* In-Zn-O in the amorphous phase (In:Zn at. ratio 5:1), H that isn't a hydroxyl's at an O vacancy holding one H (charge 0; with one electron trapped on metals): HSE06 on r²SCAN geometries (remark: not checked against measurements; a learned potential made the glass; such forms are almost never the stable ones; most sites may ionize in a larger cell; some sites ionize in HSE06; some sites have a separate and much higher structure than the next lower charge's) average isotropic ¹H hyperfine coupling constant over 7 sites 43 MHz, A_iso(¹H) (min. of 7 sites) 15 MHz, maximum ¹H Fermi contact term among 7 sites 74 MHz, 1σ spread in A_iso(¹H) across 7 sites 23 MHz
* In-Ga-O in the amorphous phase (In:Ga at. ratio 3:1), H atom (neighbours Ga at 1.54 Å (which has 3 O); nearest O at 2.27 and 2.75 Å) at an O vacancy holding one H (charge 0; as H on metal; the missing O was bonded to 2 In and 1 Ga; nearest metals In at 2.0 Å, Ga at 2.2 Å, Ga at 2.9 Å, In at 3.3 Å and In at 3.6 Å): r2SCAN (remark: not checked against measurements; a learned potential made the glass; it may ionize in a larger cell; this form is never the stable one in HSE06) ¹H isotropic hyperfine coupling constant 37.8 MHz, A_min(¹H) (hyperfine principal value of smallest magnitude) 34.0 MHz, intermediate-magnitude principal value of the ¹H hyperfine tensor 35.1 MHz, A_max(¹H) (hyperfine principal value of largest magnitude) 44.3 MHz